crystal & symmetry & method & valence spin splitting [meV] & valence spin splitting coefficient α [eV Å] & conduction spin splitting [meV] & conduction spin splitting coefficient α [eV Å] \\
\hline
C$_{24}$H$_{20}$Br$_{2}$N$_{2}$O$_{4}$ & P-1 & r2SCAN + spin-orbit coupling & 0.00 & 0.00 & 0.00 & 0.00 \\